Calculated properties

Electrons in Sr4(CN2)N2 in Pnma was studied in r2SCAN with spin–orbit coupling, where its (S²σ/τ)_max at room temperature equals 2.8 ×10¹⁰ W/(m K² s), its (S²σ/τ)_max at T = 600 K equals 7.2 ×10¹⁰ W/(m K² s) and its (S²σ/τ)_max at T = 900 K equals 11 ×10¹⁰ W/(m K² s).

Within r²SCAN, CaAl2As2O7 in R32 (at 300 K) is found to have a median free path of the heat carriers of 23 nm, a thermal-conductivity-weighted median phonon group velocity of 3.1 km s⁻¹ and a thermal-conductivity-weighted median phonon lifetime of 7.1 ps.

orthorhombic Sb3AsS6 in Pmc21 was studied in r2SCAN+rVV10, where its slope of ω(P) for the highest-energy phonon equals 0.0 cm-1/GPa, its −d ln ω_max/d ln V equals 0.00, its lowest Grüneisen parameter among modes from 50 cm-1 upward equals -0.4 and its bulk modulus equals 24 GPa.

Within r2SCAN and r2SCAN+rVV10, monoclinic Ag2CdSiTe3S in Cm (remark: signs depend on the cell's orientation) is found to have an ionic contribution to the electro-optic coefficient r42 of -0.67 pm/V, an ionic contribution to the electro-optic coefficient r11 of 0.59 pm/V, an ionic contribution to the electro-optic coefficient r23 of -0.37 pm/V, an ionic contribution to the electro-optic coefficient r13 of 1.06 pm/V, an ionic contribution to the electro-optic coefficient r51 of 0.78 pm/V and an ionic contribution to the electro-optic coefficient r31 of 0.34 pm/V.